We ran r2SCAN+rVV10 on a surface Al atom (bonded to 6 Ru and 4 Al, and to Cl of the adsorbate; level with the adsorbate-free surface's top heavy atom; one of 2 alike) beside reacted SnCl4 (split into Cl2Sn (on Ru) and 2 × Cl (on Al and Ru)) on bare RuAl (110) substrate (at a coverage of 1.00/nm²) (remark: other products may be lower) and found that its minimum Al–Ru bond length is 2.51 Å, its longest Al–Ru bond length is 2.66 Å, its min. Al-Al bond distance is 2.93 Å, its longest Al–Al bond is 2.99 Å and its distance from surface Al to the bonded Cl atom of the adsorbate is 2.40 Å.